{"formula": "Mg2AuInS4", "sg": "I-42m", "case": "under biaxial strain of +3% in the (001) plane", "xc": "r2SCAN meta-GGA", "average electron effective mass [m₀]": 0.20}
{"formula": "BaTaO2", "sg": "C2/m", "xc": "HSE12", "density of electronic states g(E) within roughly 0.2 eV on either side of the Fermi level [states/eV per atom]": 0.466, "average Fermi velocity [10⁵ m/s]": 4.632}
{"formula": "Ge3Si3N8", "sg": "R3", "case": "under biaxial strain of +1.5% in the (0001) plane", "xc": "LAK", "calculated Eg (direct) [eV]": 3.680}
{"formula": "CdGaAsSe", "sg": "R3m", "case": "using the CdGaSbSe cell parameters", "xc": "M06-SX", "calculated energy band gap [eV]": 0.29}
{"formula": "TiCoC2", "sg": "P4/nmm", "xc": "DFT-LDA", "calculated energy band gap [eV]": 0.00}
{"formula": "AlGaTe3", "sg": "Pmm2", "xc": "r2SCAN meta-GGA", "average electron effective mass [m₀]": 0.25}
{"formula": "Fe5Zn4Si", "sg": "P4/mmm", "xc": "BEEF-vdW", "density of electronic states g(E) within roughly 0.2 eV on either side of the Fermi level [states/eV per atom]": 0.784, "spin polarization near EF [%]": -64.56, "maximum site-projected spin moment [μ_B]": 2.364}
{"formula": "VFeIrNi", "sg": "Pmmm", "case": "under biaxial strain of +0.5% in the (001) plane", "xc": "optB86b-vdW", "remark": "doubtful", "net spin moment [μB/atom]": 0.39}